Calculated properties

Ni2Si3O6(CO3)2 (C2/m) by r2SCAN+U → enthalpy of formation -2.02 eV per atom
AuInTe₂ (I4̄2d) by HSE06 → calculated direct band gap 0.05 eV
Bi₃ScSn₂ (Pbam) by r2SCAN+rVV10 → largest atomic magnetic moment 0.21 μ_B, saturation magnetic polarisation Js 0.00 T, absolute DOS spin polarization at EF 1 %
MnSiO3 (C2/c) by r2SCAN+U → bulk modulus 93 GPa; vs measured: bulk modulus 88 GPa (clinopyroxene HP-C2/c, high-pressure phase)